Simulation summary

r2SCAN run on LaScB12 (P4/mmm) finished: nearest neighbours (B–B) = 1.61 Å, nearest neighbours (Sc–B) = 3.00 Å, nearest neighbours (La–B) = 3.02 Å
r²SCAN+rVV10 run on C13H10BrN3 (P2_1) finished: nearest neighbours (C–H) = 1.08 Å, nearest neighbours (C–N) = 1.32 Å, nearest neighbours (N–N) = 1.35 Å, nearest neighbours (C–C) = 1.38 Å, nearest neighbours (C–Br) = 1.90 Å
r2SCAN run on Ba2PdGa3Sn4 (P-4m2) finished: nearest neighbours (Ga–Sn) = 2.74 Å, nearest neighbours (Pd–Sn) = 2.78 Å, nearest neighbours (Ba–Pd) = 3.59 Å
r²SCAN+U+rVV10 run on Ni-struvite (NH4NiPO4·6H2O) finished: nearest neighbours (H–O) = 0.98 Å, nearest neighbours (N–H) = 1.02 Å, nearest neighbours (P–O) = 1.54 Å, nearest neighbours (Ni–O) = 2.04 Å
r2SCAN run on Ca2Pd9Ga3 (C2/c) finished: nearest neighbours (Pd–Ga) = 2.48 Å, nearest neighbours (Ca–Pd) = 2.96 Å
r2SCAN run on NH4RbSO4 (Pnma) finished: nearest neighbours (N–H) = 1.02 Å, nearest neighbours (S–O) = 1.47 Å, nearest neighbours (Rb–O) = 2.79 Å
r²SCAN+rVV10 run on TaSe2 (C2/m) finished: nearest neighbours (Ta–Se) = 2.51 Å
r2SCAN run on CaPd5Si (P4/mmm) finished: nearest neighbours (Pd–Si) = 2.44 Å, nearest neighbours (Ca–Pd) = 2.83 Å
r2SCAN run on YbPuO4 (R-3m) finished: nearest neighbours (Pu–O) = 2.11 Å, nearest neighbours (Yb–O) = 2.29 Å
r2SCAN run on Ca4Ga3Sn (Pmm2) finished: nearest neighbours (Ga–Ga) = 2.57 Å, nearest neighbours (Ga–Sn) = 2.74 Å, nearest neighbours (Ca–Ga) = 3.16 Å, nearest neighbours (Ca–Sn) = 3.23 Å
r²SCAN+U run on Cs3MoF6 (I4/mmm) finished: nearest neighbours (Mo–F) = 2.05 Å, nearest neighbours (Cs–F) = 2.86 Å
r²SCAN+rVV10 run on FrAg2Br3 (Cmcm) finished: nearest neighbours (Ag–Br) = 2.65 Å, nearest neighbours (Fr–Br) = 3.71 Å
r2SCAN run on NbFeGe2 (P4/nmm) finished: nearest neighbours (Fe–Ge) = 2.50 Å, nearest neighbours (Ge–Ge) = 2.57 Å, nearest neighbours (Nb–Ge) = 2.71 Å
r2SCAN run on Na4SrCl6 (Cmcm) finished: nearest neighbours (Na–Cl) = 2.74 Å, nearest neighbours (Sr–Cl) = 2.88 Å
r2SCAN run on HfVMn (Amm2) finished: nearest neighbours (V–V) = 2.50 Å, nearest neighbours (Mn–Mn) = 2.51 Å, nearest neighbours (V–Mn) = 2.51 Å, nearest neighbours (Hf–Mn) = 2.93 Å, nearest neighbours (Hf–V) = 2.96 Å
r²SCAN+U run on SrTi4O8 (C2/m) finished: nearest neighbours (Ti–O) = 1.96 Å, nearest neighbours (Sr–O) = 2.56 Å
r2SCAN run on Sr3PdIrO6 (C2/c) finished: nearest neighbours (Ir–O) = 2.01 Å, nearest neighbours (Pd–O) = 2.05 Å, nearest neighbours (Sr–O) = 2.49 Å
r2SCAN run on Mg2Pd3Si (Cmmm) finished: nearest neighbours (Pd–Si) = 2.54 Å, nearest neighbours (Mg–Pd) = 2.64 Å
r2SCAN run on Ir5Ga (Cmmm) finished: nearest neighbours (Ir–Ir) = 2.66 Å, nearest neighbours (Ir–Ga) = 2.71 Å
r²SCAN+rVV10 run on RbVS2 (C2/c) finished: nearest neighbours (V–S) = 2.24 Å, nearest neighbours (Rb–S) = 3.44 Å
r2SCAN run on Mn3FeAs4 (P2/m) finished: nearest neighbours (Fe–As) = 2.53 Å, nearest neighbours (Mn–As) = 2.55 Å
r2SCAN run on Ni5RuPt6 (Immm) finished: nearest neighbours (Ni–Pt) = 2.61 Å, nearest neighbours (Ni–Ru) = 2.67 Å
r2SCAN run on CuAu4Al2 (R-3m) finished: nearest neighbours (Au–Al) = 2.60 Å, nearest neighbours (Cu–Au) = 2.71 Å
r2SCAN run on MnRh4 (I4/m) finished: nearest neighbours (Mn–Rh) = 2.67 Å